Computed values

carbon nitride imide (C2HN3), at a temperature of 600 K by r²SCAN → percent of lattice heat conduction due to interband phonon tunneling 2
Au3 La3 Sb4 [I-43d, #220], at a temperature of 300 K by r2SCAN+rVV10 → percent of lattice heat conduction due to interband phonon tunneling 8
LiMn(CO3)2 [P-1], at 300 K by r2SCAN+U → percent of lattice heat conduction due to interband phonon tunneling 7